{"formula": "AlN", "case": "Be substitutional on Al next to a Sc substitutional on Al, charge 0, spin 1/2, about C1 symmetry, nucleus: Al with 4 N at 1.87 to 1.90 Å, 1.88 Å from the atom with the most spin, the higher in isotropic coupling's size of 2 such", "xc": "PBEsol on HSE06 geometries", "e²qQ/h of ²⁷Al [MHz]": 4.78, "integrated spin magnetization in the atom's Voronoi volume [electrons]": 0.000}
{"formula": "alpha-Al₂O₃", "sg": "R3̄c, #167", "case": "Mo substitutional on Al, charge 0, spin 3/2, about C3 symmetry, nucleus: Al with 6 O at 1.84 to 2.02 Å, 2.7 Å from the atom with the most spin", "xc": "PBEsol on HSE06 geometries", "e²qQ/h of ²⁷Al [MHz]": 3.53, "integrated spin magnetization in the atom's Voronoi volume [electrons]": 0.008}